DFT results

MACE-MPA-0 (machine-learned potential) predicts that SnZnAu2O4 [P-3m1, #164] has an atomic volume of 14.6 Å^3/atom.
PET-OMat-S (machine-learned potential) predicts that Cd2SeTe [Cm, #8] has an atomic volume of 26.7 Å^3/atom.
LDA gives lead sesquioxide (Pb2O3) [Cmcm, #63] an E_f of -1.22 eV/atom. Experimentally, Pb2O3 (P21/c) has a formation enthalpy of -491.7 kJ/mol (298 K).
PBE gives Cd3ZnO4 [P-43m, #215] (+1% biaxial strain in the (001) plane) a crystallographic density Dx of 6.203 g/cm^3, an average nearest-neighbor distance of 2.091 Å, a minimum first-shell distance around O of 2.014 Å, a longest O bond length in the first coordination shell of 2.221 Å and an ε⊥ (normal to the (001) plane) of -1.675 %.
PBE+D3(BJ) predicts that LuBiO3 [P3m1, #156] has a calculated energy gap of 1.99 eV.
PET-OMAD-S (machine-learned potential) predicts that Sb4S3Te3 [C2/m] (remark: doubtful: it includes the strain energy of another functional's geometry) has an E_f of -0.15 eV/atom.
rVV10 predicts that SnBaSe2Te [R3m, #160] has an atomic volume of 32.4 Å^3/atom.
PBEsol gives Ga2NAs [R3m] a density of states within about 0.2 eV of the Fermi energy of 0.127 states/eV per atom.